DFT results

- Cu2O (space group Pn-3m), N on O's site next to a vacancy of O, charge -1: r2SCAN meta-GGA (remark: such values missed their lab check, which had only other elements) mean initial-state Cu 2p binding energy shift of 3 atoms at 1.9 Å from the defect centre, relative to the pristine crystal -0.66 eV, mean initial-state Cu 2p binding energy shift of 3 atoms at 2.1 Å from the defect centre, relative to the pristine crystal -0.34 eV, initial-state Cu 2p core-level binding energy shift relative to the pristine crystal for an atom 3.3 Å from the defect center -0.62 eV, initial-state Cu 2p core-level binding-energy shift relative to the perfect crystal, averaged over 2 atoms 3.6 Å from the defect center (3rd highest value among 3 site types at that distance) -0.56 eV, Cu 2p BE(defective) − BE(pristine), initial state only, single atom, 2nd highest value of 3 kinds of site at 3.6 Å from the defect centre -0.44 eV, initial-state Cu 2p core-level binding-energy shift relative to the perfect crystal (single atom 3.6 Å from the defect center, highest value among 3 inequivalent sites at that distance) -0.33 eV